We ran PBE on the rhombohedral ScTe₂Sb₃Se (112̄0) surface (#160) (film thickness 4.2 Å) and found that its work function φ is 4.46 eV.

When a sheet of SnPtSe4 (C2/m) (1 layer) is calculated with vdW-DF, the valence band maximum below the vacuum level is 5.81 eV.